Within LDA + Kubo-Greenwood on PBEsol geometries, B randomly substituted for Si in NiSi$_{2}$ (Fm$\bar{3}$m, #225) (c = 5.8/100 per lattice site, or 9% relative to Si sites only, static ions, directional average) (remark: not checked against measurements; over 15% unsure, as the sampled cells differ; the extrapolation to zero broadening is over 20% unsure) is found to have a residual resistivity of 7.3 μΩ cm and a residual resistivity per defect concentration of 1.3 μΩ cm per % of sites.
a bilayer of WSSe (Se-W-S from the bottom) on MoSSe (Se-Mo-S from the bottom) in AbA AbA stacking (stacking listed bottom to top, anions in uppercase, layers strained to a common in-plane lattice constant) was studied in HSE06-D3(BJ) on r2SCAN+rVV10 geometries (remark: not checked against measurements; sensitive to the layer spacing, which this method didn't relax), where its energy relative to AbA BcB stacking equals 122.57 meV per unit cell.
the gas-phase reaction MgCp2(NHMe2) → MgCp2 + HNMe2 was studied in a collision-limit estimate on ωB97M(2)//PBE0-D3(BJ) (remark: not checked against measurements; at the collision or kT/h limit), where its log10 of an upper bound on the high-pressure rate constant in s⁻¹ (300 °C) equals 13.1.
the gas-phase ion-pair formation e⁻ + Rh(PF3)2 → Rh(PF3)⁺ + PF3⁻ + e⁻ was studied in ωB97M-V//ωB97X-D3(BJ) (remark: not checked against measurements), where its thermochemical threshold energy at 0 K equals 9.41 eV.
Within ωB97X-D3(BJ), gaseous SnFCl3⁻ (doublet, anion of: trichlorofluorotin) is found to have a zero-point energy of 0.116 eV, a lowest harmonic wavenumber of 23 cm-1 and a highest harmonic wavenumber of 570 cm-1.
Within r2SCAN+rVV10, the band of the bend of AsH bonded to three Al (the lower in wavenumber of 2 such; one mode per cell) at the reacting site after the step AsH2C(CH3)3(g) → AsHC(CH3)3* + H* (at two bonded surface atoms (bare Al and bare As)) on clean AlAs(110) (1.4 nm² cell) (remark: the product may have lower forms) is found to have a share of the named motion in the band of 79 %.
The reaction MoCl5 → MoCl4* + Cl* on clean Rh(111) surface (simulation cell cross-section 0.99 nm²) was studied in RPBE//r2SCAN+rVV10 (remark: r2SCAN+rVV10 missed its lab check on barriers; its electronic state is in doubt; r2SCAN+rVV10's magnetism here may be an artefact), where its activation barrier (from the adsorbed state) equals 0.12 eV and its transition-state energy (relative to the separated reactants) equals -1.95 eV.
a free-standing (110) film of 8 cation layers cut from polar orthorhombic (Pca21) Hf0.5Zr0.5O2 (polar axis c, Hf and Zr in alternate planes, with 1 H2O taken up on each face per 37 Å² cell) was studied in LDA on r2SCAN+rVV10 geometries (remark: not checked against measurements), where its energy relative to the bulk monoclinic (P21/c) phase and free H2O at 0 K equals 272.6 meV per cation and its energy of the crystal that it was cut from relative to the bulk monoclinic (P21/c) phase equals 43.9 meV per cation.
The etch step (*O)3SiH + HF(g) + NH3(g) → (*O)2SiHF + *OH + NH3(g) (HF breaking the Si-O back bond, with NH3 as the proton's relay) on α-cristobalite SiO2(101) with 4.9 Si-H per nm² (supercell cross-section 1.63 nm²) was studied in HSE06-D3(BJ)//r2SCAN+rVV10 with a CCSD(T) cluster correction (remark: not checked against measurements; a better way to the gas may need less), where its desorption energy of the gaseous product equals 0.54 eV.
Within PBEsol ΔSCF on r2SCAN geometries, a Li–vacancy defect pair (Li$_{\mathrm{Zn}}$–V$_{\mathrm{O}}$) in InGaZnO$_{4}$ (P2/m, #10) (Ga and Zn ordered in rows, charge +1, on the O site with 1 Zn at 1.98 Å and 3 In at 2.15 to 2.17 Å, atom: In with 5 O at 2.10 to 2.21 Å, 2.4 Å from the defect) (remark: such values missed their lab check, which had only other elements) is found to have a core-level In 3d binding-energy shift (relative to the same site in the perfect crystal) of 0.69 eV and a core-level In 3d binding-energy shift (relative to the mean over In's sites in the perfect crystal) of 0.67 eV.
Within rev-vdW-DF2, Te_Se in free-standing monolayer penta-PdSe$_{2}$ (remark: a lower bound, as the guest's own compounds aren't counted; not checked against measurements) is found to have a formation energy when neutral (Se-rich, with Te from solid Te) of 0.11 eV and a formation energy when neutral (Pd-rich, with Te from solid Te) of -0.08 eV.
Within DFT-PBEsol, Sr and Zr co-doped wurtzite AlN (8.33% and 8.33% of cation sites, respectively) (zero stress, one Al$_{40}$Sr$_{4}$Zr$_{4}$N$_{48}$ special quasirandom structure (SQS), single-domain) (remark: not checked against measurements) is found to have an elastic constant C11 of 294 GPa, an elastic constant C12 of 129 GPa, an elastic constant C13 of 110 GPa, an elastic constant C33 of 271 GPa and an elastic constant C44 of 86 GPa.